Calculated properties

tetragonal ordered Sn0.5Ge0.5As (I-42d), fixed ZnGeAs2 cell; PET-OMAD-S (machine-learned potential) (remark: without LO-TO splitting); highest-frequency Γ mode without LO–TO splitting: 283 cm^-1
hexagonal RbBC (P6_3/mmc); DFT-LDA (remark: without LO-TO splitting); highest-frequency Γ mode without LO–TO splitting: 800 cm^-1
tetragonal CuBaPF (P4/nmm), fixed BaMnPF cell; DFT (PBEsol) (remark: without LO-TO splitting); highest-frequency Γ mode without LO–TO splitting: 303 cm^-1
BaMgAl3 (I-4m2), +1% uniaxial strain along [100]; SevenNet-l3i5 (machine-learned potential) (remark: without LO-TO splitting); highest-frequency Γ mode without LO–TO splitting: 271 cm^-1
KRhF6 (R-3); HSE06 hybrid DFT (remark: without LO-TO splitting); highest-frequency Γ mode without LO–TO splitting: 657 cm^-1
D019 InSc3; HSE12s (remark: without LO-TO splitting); highest-frequency Γ mode without LO–TO splitting: 249 cm^-1
Sr3Sc2O5Se (P4/mmm); MACE-MPA-0 (machine-learned potential) (remark: without LO-TO splitting); highest-frequency Γ mode without LO–TO splitting: 679 cm^-1
tetragonal In2Mg2Ba (I4/mmm); PET-MAD-S 1.6 (machine-learned potential) (remark: without LO-TO splitting); highest-frequency Γ mode without LO–TO splitting: 204 cm^-1
Heusler SnPd2Y, at p = 10 GPa; AM05 (remark: without LO-TO splitting); highest-frequency Γ mode without LO–TO splitting: 198 cm^-1
rhombohedral Al3Ga4P3Sb4 (R3m); DFT (PBEsol) (remark: without LO-TO splitting); highest-frequency Γ mode without LO–TO splitting: 423 cm^-1
anti-Ruddlesden–Popper Ca4As2O (I4/mmm); r2SCAN meta-GGA (remark: without LO-TO splitting); highest-frequency Γ mode without LO–TO splitting: 429 cm^-1
monoclinic In2AgNaS2Te2 (C2); MACE-MPA-0+D3(BJ) (machine-learned potential) (remark: without LO-TO splitting); highest-frequency Γ mode without LO–TO splitting: 307 cm^-1